DFT results

Task: estimate the optB88-vdW result for TiNb2WCo2 [I4mm, No. 107] (remark: doubtful: it includes the strain energy of another functional's geometry).
Answer: mixing energy relative to Ti3WCo2 and Nb3WCo2 in the P4/mmm structure -4.949 meV/atom